First-principles data

Task: estimate the r2SCAN+rVV10 result for alpha-pentatantalum trisilicide (I4/mcm) (remark: doubtful: it includes the strain energy of another functional's geometry).
Answer: energy of formation -0.67 eV per atom
In experiments on it, the formation enthalpy is -335 kJ/mol (298 K).

Task: estimate the PET-OMat-S (machine-learned potential) result for C5Nb4Ta (Amm2).
Answer: energy of formation -0.15 eV per atom

Task: estimate the DFT-PBE result for Cl4Cs5I (P4/mmm).
Answer: energy of formation -1.84 eV per atom

Task: estimate the AM05 result for Al2Ni7Pb2 (P-6m2).
Answer: energy of formation -0.04 eV per atom

Task: estimate the DFT-PBE result for Al3Cu2Ir (Fmm2) (remark: doubtful: it includes the strain energy of another functional's geometry).
Answer: energy of formation -0.25 eV per atom

Task: estimate the DFT-PBEsol result for HfN2Zr (Pmmn) (remark: doubtful: it includes the strain energy of another functional's geometry).
Answer: energy of formation -1.92 eV per atom

Q: What does DFT-PBE give for MnO3SSc2 (P-6m2) (remark: doubtful: it includes the strain energy of another functional's geometry)?
A: The energy of formation is -2.42 eV per atom.

Q: What does DFT-r2SCAN give for copper gallium sulfide (Ama2)?
A: The energy of formation is -0.67 eV per atom.

Q: What does DFT-PBEsol give for bismuth oxytelluride (R3m) (remark: doubtful: it includes the strain energy of another functional's geometry)?
A: The energy of formation is -0.69 eV per atom.

Q: What does DFT-r2SCAN give for LuO7Si2Y (C2/c)?
A: The energy of formation is -3.54 eV per atom.

Q: What does DFT-PBE give for PtPdNi2Si4 (Pm) (remark: doubtful: it includes the strain energy of another functional's geometry)?
A: The energy of formation is -0.51 eV per atom.

Q: What does PET-OMAD-S (machine-learned potential) give for Ga2N3Y (P-3m1)?
A: The energy of formation is -0.63 eV per atom.

Q: What does PET-MAD-S 1.6 (machine-learned potential) give for WMoN2 (Cm)?
A: The energy of formation is -0.45 eV per atom.

Task: estimate the PET-OMat-S (machine-learned potential) result for Pb3Si (P63mc).
Answer: energy of formation 0.40 eV per atom

Q: What does DFT-r2SCAN give for rhombohedral double perovskite Ba2BiO6Ta (remark: doubtful: it includes the strain energy of another functional's geometry)?
A: The energy of formation is -2.78 eV per atom.

Task: estimate the DFT-PBEsol result for SiTe3Zn (R3c) (remark: doubtful: it includes the strain energy of another functional's geometry).
Answer: energy of formation 0.03 eV per atom